Calculated properties

Crystal, Symmetry, Functional, Remark, Magnetic moment per atom [μB per atom]
PrFe2, No. 227, mTASK, "doubtful: the run may have ended in a false, metastable or unconverged electronic or spin state", 2.06